Calculated properties

At the HISS level, O vacancy with added S near the amorphous HfO2/amorphous InGa3Zn2O8 interface (0.7 Å into the a-InGa3Zn2O8 from interface 1) (remark: one site in one model; a metastable level in HSE06; includes a wider rearrangement of the stack; the same calculation in HSE06 missed its lab check) shows a transition level above valence band of amorphous InGa3Zn2O8 (+1/0) of 1.95 eV.